DFT results

Co7Ge (space group C2/m, No. 12) | r2SCAN meta-GGA | max. atomic moment 2.10 μB | saturation magnetization 1.66 T | spin polarization ratio at the Fermi energy (absolute value) 65 % | energetic preference for ferromagnetism over the lowest-lying alternative ordering 37 meV per magnetic atom
Hg2Zn3GeP2Se4 (space group P-4m2, No. 115) | r2SCAN meta-GGA | density ρ 6.13 g/cm^3 | signed distance to the hull of all other phases (positive above) 40 meV atom⁻¹ | crystal binding energy relative to isolated atoms 2.61 eV/atom
CaZrSb2 (space group R-3m, No. 166) | r2SCAN meta-GGA | mean formation energy of a set of vacancies 2.28 eV
inverse Heusler Mn2CoSi, (1 1 0) surface plane, slab: large | RPBE | carbon adsorption energy calculated with the RPBE functional 1.58 eV | oxygen adsorption energy calculated with the RPBE functional -0.74 eV | difference in energy of adsorption (C minus O) at the GGA-RPBE level 2.32 eV
Ir2Ga (space group Pm) | r2SCAN meta-GGA | volume 14.1 Å³/atom
Y2Rh2Si (space group C2/c, No. 15) | r2SCAN meta-GGA | B0 114 GPa
B2 OsAl | r2SCAN meta-GGA | signed spin polarisation of the current (majority +, minority −) 0.00 % | lowest Drude plasma frequency in any crystal direction 8.60 eV | ωp (maximum over directions) 8.60 eV | resistivity–mean free path product 5.6 10⁻¹⁶ Ω m² | ρ0λ along the optimal transport axis 5.6 10⁻¹⁶ Ω m² | resistivity × electron MFP, worst axis 5.6 10⁻¹⁶ Ω m²
Zn3ScN3 (space group P63/mmc) | r2SCAN meta-GGA | formation energy from the elements -0.65 eV/atom
NaAg2Mg2Ga3S8 (space group P-4, No. 81) | HSE06 hybrid DFT | volume 22.3 Å³/atom
Sr3TeO6 (space group R-3, No. 148) | r2SCAN meta-GGA | formation energy from the elements -2.54 eV/atom
CsK7Si8 (space group Pa-3, No. 205) | derived from HSE06, and from the study of doping limits (r2SCAN+rVV10, against HSE06's band edges) | separation of the n-type and p-type Fermi-level pinning energies 0.50 eV
Ta6PdSb (space group Cmcm) | DFT (PBEsol) | formation energy from the elements -0.07 eV/atom
Sc9ThN10 (space group P4/m, No. 83) | r2SCAN meta-GGA | volume 12.1 Å³/atom
Hg2ZnS3 (space group Cmc21, No. 36) | r2SCAN meta-GGA | B0 64 GPa
PdHf8Ge4Te8 (space group R-3m, No. 166) | r2SCAN meta-GGA | shear modulus 33 GPa | E 84 GPa
BaCu2GeS4 (space group P3121, No. 152) | r2SCAN meta-GGA | magnetic moment 0.00 Bohr magnetons per atom
(NF4)(AsF6) (space group P4/n, No. 85) | rev-vdW-DF2 | volume 13.5 Å³/atom
CsBa2CaGe4 (space group Pmmn, No. 59) | r2SCAN meta-GGA | B0 24 GPa
H2Si2O3 (space group R-3m, No. 166) | r2SCAN+D4 | magnetic moment 0.00 Bohr magnetons per atom
Ti26Ta3Nb3N32 (space group R32, No. 155) | r2SCAN meta-GGA | shear modulus 193 GPa | E 478 GPa
Sr3Al2O5Te (space group P4/mmm) | DD-r2SCANH with spin-orbit coupling | offset of the lowest direct gap above the band gap computed with DD-r²SCANH 0.07 eV
SrCaO2 (space group I41/amd, No. 141) | r2SCAN meta-GGA | formation energy from the elements -3.06 eV/atom
Sr3Rh2O9 (space group R-3c) | r2SCAN meta-GGA | B0 87 GPa
Co4BeGeB2 (space group I4/mcm) | r2SCAN meta-GGA | volume 9.3 Å³/atom